1. Zr3Cu4Si2 (P31m), Al substituting for Si, 1 in 6: PBE lattice constant a 6.403 Å, lattice constant c 4.009 Å, mean distance from the doped site to its 3 nearest neighbours 2.489 Å, change in volume per atom 0.882 %
2. AuCa2N (P21/m), oxygen-for-nitrogen substitution (O_N), 1 in 8: PBEsol lattice constant a 3.497 Å, lattice constant b 4.870 Å, lattice constant c 9.088 Å, mean distance from the doped site to its 6 nearest neighbours 2.426 Å, change in volume per atom -0.681 %
3. ordered InP0.2As0.8 (Cm): r2SCAN lattice constant a 7.430 Å, lattice constant b 4.291 Å, lattice constant c 17.68 Å
4. CuPt-ordered GaAlAs2 (R3m), Si substituting for Al, 1 in 7: PBEsol lattice constant a 4.008 Å, mean distance from the doped site to its 4 nearest neighbours 2.400 Å, change in volume per atom -0.046 %
5. HfSi3O8 (C2/m): PBEsol lattice constant a 8.568 Å, lattice constant b 5.732 Å, lattice constant c 4.353 Å
6. MgCd (P3m1), Li substituting for Mg (site 2 of 3), 16.7% Li: PBE lattice constant a 3.242 Å, lattice constant c 14.54 Å, mean distance from the doped site to its 12 nearest neighbours 3.110 Å, change in volume per atom -1.440 %
7. MoWS2Se2 (P-6m2), bromine-for-sulfur substitution (Br_S), 1 in 8: PBE+D3(BJ) lattice constant a 3.218 Å, lattice constant c 12.53 Å, mean distance from the doped site to its 3 nearest neighbours 2.648 Å, change in volume per atom 1.092 %
8. ordered Sn0.5Si0.5O2 (P21), germanium-for-tin substitution (Ge_Sn), 1 in 6: PBEsol lattice constant a 5.212 Å, lattice constant b 8.823 Å, lattice constant c 5.266 Å, change in volume per atom -2.222 %
9. GeSiCSn (R3m): PBEsol lattice constant a 3.728 Å, lattice constant c 18.39 Å
10. CaF2-type NiSi2, palladium-for-nickel substitution (Pd_Ni), 1 in 8: PBE lattice constant a 5.495 Å, mean distance from the doped site to its 8 nearest neighbours 2.463 Å, change in volume per atom 2.857 %
11. CoMnVTi (P4mm): PBE lattice constant a 2.930 Å, lattice constant c 5.834 Å, density 7.051 g/cm³, mean distance to the nearest neighbour 2.510 Å, shortest distance between two atoms 2.468 Å
12. VCo2Al (Fm-3m): PBEsol lattice constant a 5.685 Å, density 7.078 g/cm³, mean distance to the nearest neighbour 2.462 Å, shortest distance between two atoms 2.462 Å [observed: a = 5.772 Å (L2_1)]